[r2SCAN-D4//PBE0-D3(BJ)] the gas-phase reaction BiPh3 → BiPh2 + Ph (remark: not checked against measurements): bond dissociation energy at 298 K (as an enthalpy) = 230.3 kJ/mol
[ωB97M(2)//PBE0-D3(BJ)] gas-phase reaction In(allyl)Cl2 → InCl2 + allyl (remark: not checked against measurements): bond dissociation energy at 298 K (as an enthalpy) = 199.9 kJ/mol
[CCSD(T)//PBE0-D3(BJ)] gas-phase reaction Ga(OEt)3 → Ga(OEt)2 + OEt (remark: not checked against measurements): bond dissociation energy at 298 K (as an enthalpy) = 383.5 kJ/mol
[ωB97M(2)//PBE0-D3(BJ)] gas-phase reaction ZrCl3(dmae) → ZrCl3 + dmae, dmae: 2-dimethylaminoethoxo (remark: not checked against measurements): bond dissociation energy at 298 K (as an enthalpy) = 554.2 kJ/mol
[r2SCAN-D4//PBE0-D3(BJ)] the gas-phase reaction NbF4(NHMe) → NbF4 + NHMe (remark: not checked against measurements): bond dissociation energy at 298 K (as an enthalpy) = 322.2 kJ/mol
[CCSD(T)//PBE0-D3(BJ)] gas-phase reaction Ir(MeCp)(chd) → Ir(MeCp) + chd, chd: 1,3-cyclohexadiene (remark: not checked against measurements): bond dissociation energy at 298 K (as an enthalpy) = 473.0 kJ/mol
[PBE0-D3(BJ)] the gas-phase reaction PdCp(allyl) → Pd(allyl) + Cp (remark: not checked against measurements): bond dissociation energy at 298 K (as an enthalpy) = 308.2 kJ/mol, reaction entropy at a temperature of 298 K and a pressure of 1 bar = 210 J/(mol K)
[ωB97M-V//PBE0-D3(BJ)] gas-phase reaction LaCp2(NMe2) → LaCp2 + NMe2 (remark: not checked against measurements): bond dissociation energy at 298 K (as an enthalpy) = 345.4 kJ/mol, reaction Gibbs free energy at 298 K and 1 bar = 295 kJ/mol, reaction Gibbs free energy at 500 K and 1 bar = 259 kJ/mol, reaction Gibbs free energy at 700 K and 1 bar = 224 kJ/mol
[ωB97M(2)//PBE0-D3(BJ)] gas-phase reaction Mn(MeCp)(CO)3 → Mn(MeCp)(CO)2 + CO (remark: this method missed its lab check; far from the other functionals; a ground state's spin is unsure): bond dissociation energy at 298 K (as an enthalpy) = 313.2 kJ/mol
[PBE0-D3(BJ)] gas-phase reaction SiHEt3 → SiHEt2 + Et: bond dissociation energy at 298 K (as an enthalpy) = 346.4 kJ/mol, reaction entropy at a temperature of 298 K and a pressure of 1 bar = 202 J/(mol K)
[ωB97M(2)//PBE0-D3(BJ)] gas-phase reaction Hf(nBu)(NMe2)3 → Hf(NMe2)3 + nBu (remark: not checked against measurements): bond dissociation energy at 298 K (as an enthalpy) = 322.6 kJ/mol
[ωB97M-V//PBE0-D3(BJ)] gas-phase reaction Ir(Me-amd)3 → Ir(Me-amd)2 + Me-amd, Me-amd: N,N'-dimethylacetamidinato (remark: not checked against measurements): bond dissociation energy at 298 K (as an enthalpy) = 269.4 kJ/mol, reaction Gibbs free energy at 298 K and 1 bar = 211 kJ/mol, reaction Gibbs free energy at 500 K and 1 bar = 169 kJ/mol, reaction Gibbs free energy at 700 K and 1 bar = 126 kJ/mol
[CCSD(T)//PBE0-D3(BJ)] gas-phase reaction AlCl2(iPr-amd) → AlCl2 + iPr-amd, iPr-amd: N,N'-diisopropylacetamidinato (remark: not checked against measurements): bond dissociation energy at 298 K (as an enthalpy) = 529.8 kJ/mol
[r2SCAN-D4//PBE0-D3(BJ)] gas-phase reaction AlMeCl2(NHMe2) → AlMeCl2 + HNMe2 (remark: this method missed its lab check): bond dissociation energy at 298 K (as an enthalpy) = 155.5 kJ/mol
[ωB97M-V//PBE0-D3(BJ)] the gas-phase reaction HfBr2 → HfBr + Br (remark: not checked against measurements; spin-contaminated; spin-orbit coupling is treated only roughly): bond dissociation energy at 298 K (as an enthalpy) = 444.1 kJ/mol, reaction Gibbs free energy at 298 K and 1 bar = 408 kJ/mol, reaction Gibbs free energy at 500 K and 1 bar = 381 kJ/mol, reaction Gibbs free energy at 700 K and 1 bar = 355 kJ/mol
[CCSD(T)//PBE0-D3(BJ)] gas-phase reaction P(vinyl)3 → P(vinyl)2 + vinyl (remark: not checked against measurements): bond dissociation energy at 298 K (as an enthalpy) = 307.9 kJ/mol
[CCSD(T)//PBE0-D3(BJ)] gas-phase reaction Pd(mmp)2 → Pd(mmp) + mmp, mmp: 1-methoxy-2-methyl-2-propoxo (remark: not checked against measurements): bond dissociation energy at 298 K (as an enthalpy) = 354.9 kJ/mol
[ωB97M(2)//PBE0-D3(BJ)] gas-phase reaction B(NMe2)2 → B(NMe2) + NMe2 (remark: not checked against measurements): bond dissociation energy at 298 K (as an enthalpy) = 324.9 kJ/mol
[r2SCAN-D4//PBE0-D3(BJ)] the gas-phase reaction Pt(PMe3)4 → Pt(PMe3)3 + PMe3 (remark: not checked against measurements): bond dissociation energy at 298 K (as an enthalpy) = 103.0 kJ/mol
[ωB97M-V//PBE0-D3(BJ)] the gas-phase reaction GaF2Cl → GaF2 + Cl (remark: not checked against measurements): bond dissociation energy at 298 K (as an enthalpy) = 399.3 kJ/mol, reaction Gibbs free energy at 298 K and 1 bar = 360 kJ/mol, reaction Gibbs free energy at 500 K and 1 bar = 333 kJ/mol, reaction Gibbs free energy at 700 K and 1 bar = 306 kJ/mol
[r2SCAN-D4//PBE0-D3(BJ)] gas-phase reaction TaCl4(OCH2CF3) → TaCl4 + OCH2CF3 (remark: not checked against measurements): bond dissociation energy at 298 K (as an enthalpy) = 376.3 kJ/mol
[CCSD(T)//PBE0-D3(BJ)] gas-phase reaction AsCl2Br → AsCl2 + Br: bond dissociation energy at 298 K (as an enthalpy) = 244.3 kJ/mol
[PBE0-D3(BJ)] gas-phase reaction Fe(CO)4(PMe3) → Fe(CO)4 + PMe3 (remark: this method missed its lab check; a ground state's spin is unsure): bond dissociation energy at 298 K (as an enthalpy) = 204.3 kJ/mol, reaction entropy at a temperature of 298 K and a pressure of 1 bar = 208 J/(mol K)
[ωB97M(2)//PBE0-D3(BJ)] the gas-phase reaction TiF3Cl → TiF2Cl + F: bond dissociation energy at 298 K (as an enthalpy) = 541.7 kJ/mol